Calculated properties

r2SCAN+rVV10 predicts that the Cr(110)/orthorhombic perovskite-structured YAlO3(100) interface (remark: this method failed a lab check: a work of adhesion's change between two substrates) has a work of separation of 2.09 J/m², a work of adhesion (at most twice the metal's surface energy) of 2.09 J/m² and a contact angle of 110 degrees.
r2SCAN+rVV10 gives Fm-3m SrF2(110)/I4/mmm XeF2(110), fit 3 a work of separation of 0.244 J/m², a shortest distance across of 2.80 Å and an interface dipole of 0.0961 eV.
r2SCAN+rVV10 predicts that P-3m1 SnS2(0001)/Pnma CuSbS2(001) has a work of separation of 0.406 J/m², a shortest distance across of 2.33 Å and an interface dipole of 0.126 eV.
r2SCAN+rVV10 gives the RuAl(110)/rhombohedral trifluoride-structured AlF3(01−12) interface (remark: this method failed a lab check: a work of adhesion's change between two substrates) a work of separation of 0.420 J/m², a work of adhesion (at most twice the metal's surface energy) of 0.417 J/m² and a contact angle of 148 degrees.
r2SCAN+rVV10 gives P63/mmc Ti(10-10)/Fm-3m LiI(100) (remark: this method failed a lab check: work of separation) a work of separation of 0.929 J/m².
r2SCAN+rVV10 predicts that Fm-3m BaF2(111)/R-3m AgScO2(01-12), fit 2 has a work of separation of 0.721 J/m², a shortest distance across of 2.08 Å and an interface dipole of -0.909 eV.
r2SCAN+rVV10 gives P-3m1 PtSe2(0001)/Fm-3m Li2Te(110), fit 2 (remark: this method failed a lab check: work of separation) a work of separation of 0.284 J/m².
r2SCAN+rVV10 gives P63/mmc Ru(0001)/P21/c MoO2(010) a work of separation of 2.69 J/m², a shortest distance across of 2.03 Å and a contact potential of -1.14 eV.
r2SCAN+rVV10 gives P63/mmc Mg(10-10)/P63/mmc ScTe(10-10) a work of separation of 0.529 J/m², a shortest distance across of 2.87 Å and a contact potential of 0.155 eV.
r2SCAN+rVV10 predicts that P42/mnm RuO2(100)/Fm-3m Yb(110) has a work of separation of 9.21 J/m² and a shortest distance across of 2.12 Å.
r2SCAN+rVV10 gives Fm-3m KF(100) on P-62m CaP(10-10) a work of separation of 0.643 J/m², a shortest distance across of 2.26 Å and an interface dipole of -2.84 eV.
r2SCAN+rVV10 predicts that Fm-3m RbBr(100)/Fm-3m BaTe(100), fit 2 has a work of separation of 0.213 J/m², a shortest distance across of 3.70 Å and an interface dipole of -0.460 eV.
r2SCAN+rVV10 gives R-3m KLaO2(10-14)/F-43m GaP(110) a work of separation of 0.646 J/m², a shortest distance across of 1.85 Å and an interface dipole of -1.95 eV.
r2SCAN+rVV10 gives F-43m CdS(110)/Fd-3m Ge(110) a work of separation of 1.61 J/m², a shortest distance across of 2.35 Å and an interface dipole of 0.0230 eV.
r2SCAN+rVV10 gives Im-3m Fe(100)/R-3m CuAlO2(01-12) (remark: this method failed a lab check: work of separation) a work of separation of 1.60 J/m².
r2SCAN+rVV10 gives I-4 ZnAl2Te4(100)/C2/m Ga2O3(100) a work of separation of 0.185 J/m², a shortest distance across of 3.16 Å and an interface dipole of -0.324 eV.